Simulation summary

## tetragonal Ti4CrC5 in #87
r²SCAN results
site magnetic moment (max.): 1.71 Bohr magnetons
saturation magnetization: 0.00 T
absolute spin polarisation at the Fermi level: 0.00 %
energy of the lowest non-ferromagnetic order relative to the ferromagnetic state: -58 meV per magnetic atom

## Ca3Zr4As3 in Im-3m
r²SCAN results
remark: the magnetic order is undecided
site magnetic moment (max.): 0.46 Bohr magnetons
saturation magnetization: 0.00 T
absolute spin polarisation at the Fermi level: 0.00 %
energy of the lowest non-ferromagnetic order relative to the ferromagnetic state: -26 meV per magnetic atom